DFT results

Crystal; Case; Method; Remark; Quadrupole coupling C_Q of ¹⁷O [MHz]
underdense amorphous InGaZnO₄ of density 5.24 g/cm³; "O atom (bonded to 2 In and 2 Zn; 3.18 Å from the defect) at interstitial H (charge +1; as a hydroxyl; nearest metals Ga at 2.3 Å, Zn at 2.6 Å, Zn at 2.8 Å, Ga at 3.3 Å and In at 3.5 Å)"; HSE06 on r²SCAN geometries; "such values missed their lab check; a learned potential made the glass"; -1.37